Simulation summary

SCAN predicts that Pb₃Ge₅ (space group P3m1) (cell parameters taken from Sn₃Ge₅) has a density of states within about 0.2 eV of the Fermi energy of 0.258 states/eV per atom.